Computed values

## InAgO (indium silver oxide) in P4/mmm
r2SCAN results
V/N: 17.4 Å^3/atom